Compound & Space group & Case & Method & Remark & Enthalpy of formation [eV per atom] \\
\hline
Ga2AlPAs2 & Pm & - & DFT (PBEsol) & - & -0.4 \\
Mn3CoPdNi & P4mm & - & PET-OMat-S (machine-learned potential) & - & -0.1 \\
rhombohedral ordered Zr0.5Hf0.5S2 & R-3m & - & PET-OMat-S (machine-learned potential) & - & -1.3 \\
rhombohedral Y2CoAl6Si4 & R-3m & - & DFT (PBE) & - & -0.4 \\
hexagonal AuGaSeTe & P-6m2 & - & DFT (LDA) & doubtful: it includes the strain energy of another functional's geometry & 0.0 \\
monoclinic CrMoCN & Cm & - & MACE-MPA-0 (machine-learned potential) & - & -0.2 \\
triclinic CdVBiO6 & P-1 & - & DFT (PBEsol) & - & -1.4 \\
trigonal ordered MoS0.75SeTe0.25 & P3m1 & - & PET-OMAD-S (machine-learned potential) & doubtful: it includes the strain energy of another functional's geometry & -0.7 \\
tetragonal Al3PAs2 & I-4m2 & - & DFT (PBE) & - & -0.5 \\
hexagonal ordered Co2Ge0.5Si0.5 & P-6m2 & - & optB86b-vdW & doubtful: it includes the strain energy of another functional's geometry & -0.2 \\
hexagonal Ti6BSi2 & P-62m & - & DFT (PBE) & - & -0.7 \\
tetragonal SrLiMnAs2 & I-4m2 & - & DFT (PBEsol) & - & -0.7 \\
monoclinic ordered In0.625Ga0.375Te0.375Se0.625 & Cm & - & PBE+D3(BJ) & - & -0.4 \\
Pt2AuAg & P2/m & - & DFT (PBEsol) & - & 0.0 \\
triclinic ordered HgS0.5Se0.25Te0.25 & P1 & ordered, space group P1, 50% unlike pairs & DFT (PBEsol) & - & -0.2 \\
Na4GeO3 & Cc & - & DFT (PBEsol) & - & -1.5 \\
HfTa4C5 & R-3m & - & DFT (PBEsol) & - & -0.8 \\
trigonal Ga2Pb & P-3m1 & - & LAK & - & 0.2 \\
tetragonal KYIrO4 & I4mm & - & SevenNet-l3i5 (machine-learned potential) & - & -1.8 \\
trigonal WTa3Se4Te4 & P3m1 & - & rVV10 & - & -0.4 \\
monoclinic ordered Al0.75Ga0.25N & Pm & - & PET-MAD-S 1.6 (machine-learned potential) & - & -1.4 \\
MnRuO3 & R3c & - & PW91 & doubtful: it includes the strain energy of another functional's geometry & -1.3 \\
cubic Mo3Fe2C & P4132 & - & DFT (PBE) & - & 0.0 \\
rhombohedral ordered HgS0.6Se0.4 & R3m & - & PET-MAD-S 1.6+D3(BJ) (machine-learned potential) & - & -0.3 \\